Calculated properties

CaNi<sub>5</sub>Sn<sub>2</sub> in I4/mcm by r2SCAN+rVV10 -> mass density 7.22 g/cc, energy above the convex hull of competing phases 268 meV per atom, E<sub>coh</sub> 4.23 eV atom⁻¹, total density of states (TDOS) at E<sub>F</sub> 1.13 per eV per atom
Li<sub>2</sub>O<sub>4</sub>PbTi in I-42m by r²SCAN -> mass density 5.59 g/cc, energy above the convex hull of competing phases 96 meV per atom, E<sub>coh</sub> 5.12 eV atom⁻¹
BiMnPd in F-43m by r2SCAN+rVV10 -> mass density 9.67 g/cc, energy above the convex hull of competing phases 80 meV per atom, E<sub>coh</sub> 3.77 eV atom⁻¹, total density of states (TDOS) at E<sub>F</sub> 0.29 per eV per atom
Br<sub>5</sub>Fr<sub>3</sub>Sn in Pnma by r2SCAN+rVV10 -> mass density 5.05 g/cc, energy above the convex hull of competing phases 31 meV per atom